First-principles data

CrAu3 in Pm-3m, on the lattice of CrIr3
functional: SevenNet-l3i5 (machine-learned potential)
remark: without LO-TO splitting
highest phonon wavenumber at q = 0 (without LO–TO splitting): 239 1/cm

HfZrIn in P4/nmm, -3.6% biaxial strain in the (110) plane, other dimensions held
functional: DFT (PBEsol)
lowest zone-centre optic mode frequency (negative when imaginary): 70.55 1/cm